compound & theory & remark & 0 K thermochemical limit for the reaction [eV] \\
\hline
gas-phase dissociative ionization e⁻ + Nb(tBu)F4 → Nb(tBu)F3 + F⁺ + 2 e⁻ & PBE0-D3(BJ)//ωB97X-D3(BJ) & not checked against measurements & 22.63 \\